Simulation summary

(101)-oriented α-cristobalite SiO2 with a single-silanol surface concentration of 4.9 × 10¹⁴ cm⁻², surface O atom (bonded to Si, and to Hf of the adsorbate; 0.3 Å below the adsorbate-free surface's top heavy atom) beside the adsorbed product of the step O-Hf(NEtMe)3* + H2O → O-Hf(NEtMe)2(OH)* + HNEtMe (earlier: Hf(NEtMe)4 binds at O-H and loses NEtMe as HNEtMe), θ = 0.61 nm⁻² by r2SCAN+rVV10 (remark: the product may have lower forms) → internuclear distance of the oxygen-silicon bond 1.59 Å, r(O_surf–Hf_ads) 1.98 Å